Simulation summary

formula & symmetry & case & theory & average volume per atom [Å3/atom] \\
\hline
rhombohedral ordered CdSe0.8Te0.2 & No. 160 & +1% (11-20) biaxial strain & vdW-DF3-opt1 & 30.0 \\